Computed values

Compound & Theory & Remark & Vth change [V] & Added thickness [Å] & E$_{form}$ per cation w.r.t. crystalline oxide [eV] \\
\hline
a-SiO$_2$/largely crystalline HfO$_2$ stack with a dipole layer of 75% Sm/25% Ta oxide & r²SCAN & a learned potential made the glass & -0.351 & 2.965 & -0.182 \\
a-SiO$_2$/largely crystalline HfO$_2$ stack with a dipole layer of 75% Al/25% Ga oxide & r²SCAN & a learned potential made the glass & 0.193 & 1.978 & 0.378 \\
a-SiO$_2$/largely crystalline HfO$_2$ stack with a dipole layer of 75% Li/25% Mo oxide & r²SCAN & a learned potential made the glass & -0.818 & 1.797 & -0.535 \\
a-SiO$_2$/largely crystalline HfO$_2$ stack with a dipole layer of 75% W/25% Rb oxide & r²SCAN & a learned potential made the glass & -0.943 & 4.034 & -0.692 \\
amorphous SiO2/largely crystalline HfO2 with an oxide layer of Eu, at 3.6×10¹⁴ cations/cm² & r²SCAN & a learned potential made the glass; this method failed its lab check & -0.260 & 1.367 & -0.229 \\
a-SiO$_2$/largely crystalline HfO$_2$ stack with a dipole layer of 75% U/25% Te oxide & r²SCAN & a learned potential made the glass & -0.305 & 4.033 & 0.142 \\
a-SiO$_2$/largely crystalline HfO$_2$ stack with a dipole layer of 75% Sc/25% Ta oxide & r²SCAN & a learned potential made the glass & -0.131 & 2.433 & 0.223 \\
amorphous SiO2/largely crystalline HfO2 with an oxide layer of 75% Ce and 25% Sc & r²SCAN & a learned potential made the glass & -0.376 & 2.740 & 0.434 \\